Calculated properties

* SrSnV2O8 [P-3m1]: LDA calculated Eg^dir 3.317 eV
* ordered Mg0.5Hg0.5S0.75Se0.25 [No. 160], ε_biax = -3% in the (11-20) plane, all other strains zero: HISS calculated Eg^dir 1.588 eV, strain energy Es 19.68 meV/atom, half-trace of the in-plane stress tensor (compression negative) -4.471 GPa
* Sr2CuInO3Te [No. 129]: HSE06 calculated Eg^dir 1.080 eV
* ordered Mg0.4Hg0.4Zn0.2S [No. 160], -0.75% isotropic strain within the (11-20) plane: HSE06 calculated Eg^dir 1.493 eV, strain energy Es 0.815 meV/atom, half-trace of the in-plane stress tensor (compression negative) -0.742 GPa
* Mg2SnPbS2Se2 [Cm], -1% uniaxial strain along [001]: r²SCAN+rVV10+SOC calculated Eg^dir 1.458 eV
* ordered CsLiS0.5Se0.5 [No. 99]: HSE06 calculated Eg^dir 3.502 eV, harmonic mean of the directional hole effective masses 1.069 m_0
* ordered In0.2Al0.8Sb [No. 44]: HSE06 calculated Eg^dir 1.717 eV, harmonic mean of the directional hole effective masses 0.213 m_0
* BeZnTe2 [No. 115], +1.5% strain along the [001] axis, no transverse cell relaxation: DSH calculated Eg^dir 3.036 eV
* β-silicon carbide, strained +0.75% in shear between [110] and [001]: DD-PBE0 calculated Eg^dir 5.670 eV [experiment: unstrained SiC (cubic, F-43m): smallest direct gap = 6.0 eV (300 K)]
* Bi2Se3 (bismuth selenide) [No. 11], -4.5% isotropic strain within the (100) plane: BLYP calculated Eg^dir 1.165 eV [experiment: unstrained Bi2Se3 (tetradymite, R-3m): band gap = 0.27 eV (298 K)]
* KBa2TlI6 [R3]: HISS calculated Eg^dir 4.987 eV
* As2S3 [C2/m]: HSE06+D3(BJ) calculated Eg^dir 1.586 eV [experiment: As2S3 (phase not stated): smallest direct gap = 2.8 eV (single crystal, absorption)]